DFT results

We ran r²SCAN on Ca2Pd2Sb [C2/c] and found that its G is 26 GPa and its Young's modulus of elasticity is 70 GPa.
We ran r²SCAN on Nb3Ni3C [Fd-3m] and found that its G is 110 GPa and its Young's modulus of elasticity is 283 GPa.
We ran HSE06 with spin-orbit coupling where it matters, at 300 K on Cd2GeSiAs4 [I-4] and found that its HSE06 density-of-states hole mass mdh is 0.29 m_0.
When Bi3AsS6 [P-1] (nonmagnetic calculation) is calculated with r2SCAN+rVV10, the D_calc is 5.76 g/cc and the atomization energy per atom is 3.26 eV/atom.
When LiSnN [P6_3mc] is calculated with r2SCAN+rVV10, the G is 29 GPa and the Young's modulus of elasticity is 75 GPa.
When the Bi4P3Te(101) surface [Pm] is calculated with r²SCAN, the surface energy per unit area is 0.22 J/m².
When NbPdSi [Pnma] is calculated with LDA, the G is 94 GPa and the Young's modulus of elasticity is 247 GPa.
We ran r²SCAN on Yb3Ge5 [P-62m] and found that its volume per atom is 21.4 Å^3/atom.
We ran r2SCAN+U on Fe8(AsO4)(PO4)7 [P1] and found that its magnetization M is 0.00 μB per atom.
We ran r²SCAN on the (103) surface of HfNb2Mo [Immm] and found that its work function φ is 3.65 eV.
When NaAlTe2 [Ibam] is calculated with r²SCAN, the magnetization M is 0.00 μB per atom.
When Zr2Ni2Ag [P4/mbm] is calculated with r²SCAN, the G is 54 GPa and the Young's modulus of elasticity is 145 GPa.
When the full-Heusler Ru2VGa(111) surface is calculated with r²SCAN, the surface energy per unit area is 3.15 J/m².
When the SrZnBi2(118) surface [I4/mmm] is calculated with r2SCAN+rVV10, the work function φ is 3.54 eV.
When KZnAs [P4/nmm] is calculated with r2SCAN+rVV10, the Wulff shape elongation is 1, the particle flatness (Wulff model) is 2.3, the proportion of the equilibrium particle surface occupied by the dominant facet type is 51 %, the ⟨γ⟩_Wulff is 0.38 J/m², the E_f of a 5 nm nanoparticle is -0.482 eV/atom and the Wulff crystal sphericity is 0.81.
We ran r²SCAN on FeCo2Al8 [Immm] and found that its volume per atom is 13.6 Å^3/atom.
When DyMoB4 [Pbam] is calculated with r2SCAN+rVV10 (remark: 4f moments left out), the magnetization M is 0.00 μB per atom.
We ran r²SCAN on the ErLu2Fe9(01-12) surface [R-3m] and found that its work function φ is 3.58 eV.
When kesterite Cu2ZnGeTe4 is calculated with r2SCAN+rVV10, the G is 27 GPa and the Young's modulus of elasticity is 70 GPa.
When BiGeTe3 [P-31m] is calculated with HSE06, the theoretical direct gap Eg^dir is 0.76 eV and the bandgap calculated with spin–orbit coupling (SOC) is 0.08 eV.
We ran r²SCAN on Y2FeCrO6 [P21/c] and found that its highest magnetic moment on any atom is 3.86 μ_B, its Js is 0.21 T and its energy gain of the FM state over the most stable alternative spin configuration is -77 meV per magnetic atom.
We ran r²SCAN on Li2Ga7 [R3m] and found that its D_calc is 4.91 g/cc, its energy relative to competing phases is -27 meV per atom and its atomization energy per atom is 2.79 eV/atom.
When SrCaBe4N4 [P-3m1] is calculated with r²SCAN, the magnetization M is 0.00 μB per atom.
When Zr3Cd4 [I4/mmm] is calculated with r2SCAN+rVV10, the heat of formation is -0.15 eV/atom.
When the In24Al7BN32(-111) surface [P1] is calculated with r²SCAN (remark: may be polar), the surface energy per unit area is 1.46 J/m².
We ran r2SCAN+rVV10 on NbTe4 [P4/mcc] and found that its magnetization M is 0.00 μB per atom.
When CuAlSnS4 [P4_122] is calculated with HSE06, the theoretical direct gap Eg^dir is 1.85 eV.
We ran r2SCAN, against HSE06's band edges on an interstitial Co atom (Co_i) in MgHgSi2As4 [I-4] and found that its donor level below the CBM is 0.66 eV and its min(ET − EV, EC − ET) for the deepest defect level is 0.66 eV.
When Ce3Mn4Si4 [Immm] is calculated with r²SCAN, the D_calc is 5.97 g/cc, the energy relative to competing phases is 35 meV per atom, the atomization energy per atom is 4.52 eV/atom and the DOS at EF is 0.95 per eV per atom.
We ran RPA, on RPBE's structures on the (111) surface of Pd7Ag [Fm-3m] and found that its H adsorption energy (RPA) is -0.56 eV, its RPA adsorption energy of CO is -1.52 eV and its RPA adsorption energy of H relative to that of CO is 0.96 eV.
When gamma-TaON is calculated with r²SCAN, the heat of formation is -2.14 eV/atom.
When wurtzstannite Cu2ZnSiSe4 is calculated with r²SCAN, the theoretical direct gap Eg^dir is 0.92 eV. In experiments on it, the smallest direct gap is 2.35 eV (wurtz-stannite, 300 K).